* LaGe5 (space group Immm, No. 71), +2.25% (100) biaxial strain: DFT (LDA) softest optical mode frequency at q = 0 (negative if unstable) 75.62 cm⁻¹